Computed values

| Compound | System | Method | Remark | Length of the shortest adsorbate-to-surface O-In bond [Å] | Shortest O-H···F hydrogen bond length, from adsorbate H to acceptor F [Å] | Largest change in C-O bond length on adsorption [Å] | Largest change in O-H bond length on adsorption [Å] | Largest change in C-H bond length on adsorption [Å] |
|---|---|---|---|---|---|---|---|---|
| acetic acid adsorbed on fluorinated bixbyite In2O3(111), with 10.1 F per nm² | undissociated, 0.56 molecules/nm² | r2SCAN+rVV10 | one of several forms of this termination | 2.16 | 1.48 | -0.063 | 0.053 | -0.006 |